First-principles data

DFT-r2SCAN gives BiCs₂OF₅ (I4mm) (same cell size and shape as Cs₂VOF₅) a static dielectric constant of 5.0.

DFT-PBEsol predicts that RbAsH₂ (Imm2) has a static dielectric constant of 6.3.